First-principles data

Formula	Case	Theory	Remark	Initial-state O 1s core-level shift (CLS) from the mean O binding energy in the defect-free film [eV]	O 1s BE shift (initial state only, same atom, defective minus pristine) [eV]
a-InGaZnO4	O atom (bonded to 3 In and 1 Ga; 3.47 Å from the defect) at an O vacancy holding two H (charge +2; as one H on metal and a hydroxyl; the missing O was bonded to 2 In, 1 Ga and 1 Zn; nearest metals In at 2.0 Å, Zn at 2.1 Å, Ga at 2.3 Å, In at 2.8 Å and Zn at 3.2 Å)	r²SCAN	not checked against measurements; a learned potential made the glass; without the cell's charged background, about 0.2 eV higher per unit of positive charge; with the core hole its sign may differ	-0.04	0.10